DFT results

a Si dangling bond (backed by two O and one Si) near the interface of SiO2 on Si(111), 1.4 Å into the amorphous SiO2 from interface 1, total charge 0, reaction: Si-H + H2O → Si-OH + H2 by RPBE (remark: one path at one site in one model; not checked against measurements) -> relative energy of the initial configuration (zero: neutral passivated defect alone + gaseous H2O) 0.43 eV, saddle-point energy measured from the neutral passivated site and a gas-phase H2O molecule at infinite separation 2.01 eV, energy of the final configuration relative to an isolated uncharged passivated centre and one H2O molecule in vacuum 0.06 eV